Computed values

[r2SCAN meta-GGA] amorphous InGaZnO4 cooled from the melt at 3 K/ps, Ga atom (bonded to 4 O; 3.83 Å from the defect) at an O vacancy with one H 3.4 Å away (charge -1; as H on metal; the missing O was bonded to 2 Ga and 2 Zn; the metals nearest to the vacant site are Zn at 1.3 Å, Zn at 1.6 Å, Ga at 2.3 Å, In at 2.8 Å and Ga at 3.2 Å) (remark: such values missed their lab check; a learned potential made the glass; it may ionize in a larger cell; metals trap two of the electrons, and in HSE06 such forms are almost never as stable as charge +1; the sign means little, as η is near 1): gallium-71 quadrupolar coupling C_Q = 17.9 MHz, quadrupole asymmetry parameter η = 0.94
[r2SCAN+rVV10] HBr on 1 ML OH-capped Si(111) (one OH atop each top Si), coverage 0.87 per nm², reacted: split into Br (unbound) and H (on O), 1 Br-H bond opened (remark: not checked against measurements; an idealized termination; other products may be lower): E_ads for reactive adsorption from the gas phase (negative if exothermic) = -0.64 eV